- CoNi3Si8 (Pmmm), +1% biaxial strain in the (001) plane: DFT-PBE first-shell Si bond distance (max.) 2.366 Å, out-of-plane strain normal to (001) -0.747 %